Calculated properties

Th(CN2)2 (space group Fddd, no. 70) by DD-r2SCANH with spin-orbit coupling => computed E_g 5.16 eV
Be3TeO6 (space group R-3, no. 148) by HSE06 => computed E_g 3.77 eV